Computed values

orthorhombic AuAg14Bi intermetallic (Amm2) was studied in DFT-LDA, where its electronic density of states near the Fermi level (within about 0.4 eV) equals 0.299 states/eV per atom.
cubic Y3Ni6Al2 intermetallic (Im-3m) was studied in r2SCAN meta-GGA, where its electronic density of states near the Fermi level (within about 0.4 eV) equals 0.608 states/eV per atom.
Within HSE03, chlorine-site bromine in tetragonal Bi4BaO6Cl2 (I4/mmm) (1 in 4) is found to have an electronic density of states near the Fermi level (within about 0.4 eV) of 0.091 states/eV per atom.
Within DFT (PBEsol), tetragonal LiIn2BiSe2 (lithium indium bismuth selenide) (I-4m2) (remark: doubtful) is found to have an electronic density of states near the Fermi level (within about 0.4 eV) of 0.119 states/eV per atom.